Q: What does RPBE on r²SCAN geometries give for an Pt atom occupying an Ti site in amorphous Ti38B25N37 (averaged over the different sites) (remark: not checked against measurements; a learned potential made the glass; sites were chosen for an easy hop of the host's atom)?
A: The vacancy exchange barrier with a neighboring Ti vacancy is 0.84 eV.

Q: What does r²SCAN give for an B atom occupying an Ti site in amorphous Ti35Al15N50 (averaged over the different sites) (remark: not checked against measurements; a learned potential made the glass; some hops don't start from their lowest state; only 2 sites gave a value; sites were chosen for an easy hop of the host's atom)?
A: The vacancy exchange barrier with a neighboring Ti vacancy is 0.84 eV.

Q: What does RPBE on r²SCAN geometries give for an La atom occupying an Ti site in amorphous TiB2 (averaged over the different sites) (remark: not checked against measurements; a learned potential made the glass; sites were chosen for an easy hop of the host's atom)?
A: The vacancy exchange barrier with a neighboring Ti vacancy is 0.69 eV.

Task: estimate the PBEsol on r²SCAN geometries result for an Be atom occupying an Ti site in amorphous TiB2 (averaged over the different sites) (remark: not checked against measurements; a learned potential made the glass; some hops end in hardly any well; sites were chosen for an easy hop of the host's atom).
Answer: vacancy exchange barrier with a neighboring Ti vacancy 0.40 eV

Task: estimate the RPBE on r²SCAN geometries result for an In atom occupying an Ti site in amorphous TiB2 (averaged over the different sites) (remark: not checked against measurements; a learned potential made the glass; sites were chosen for an easy hop of the host's atom).
Answer: vacancy exchange barrier with a neighboring Ti vacancy 0.86 eV

Q: What does RPBE on r²SCAN geometries give for Ge on Ti's site in amorphous TiB2 (mean over sites) (remark: not checked against measurements; a learned potential made the glass; some hops end in hardly any well; other atoms move most in some hops; sites were chosen for an easy hop of the host's atom)?
A: The vacancy exchange barrier with a neighboring Ti vacancy is 0.70 eV.

Q: What does r²SCAN give for Zn on Ti's site in amorphous TiB2 (mean over sites) (remark: not checked against measurements; a learned potential made the glass; sites were chosen for an easy hop of the host's atom)?
A: The vacancy exchange barrier with a neighboring Ti vacancy is 0.62 eV.